Calculated properties

| compound | theory | remark | maximum interstitial hole radius (hole center to nearest nucleus) [angstrom] |
|---|---|---|---|
| hcp Zr (10-16)[1-210] symmetric tilt grain boundary | DFT-r2SCAN | r2SCAN puts another bulk phase lower | 2.28 |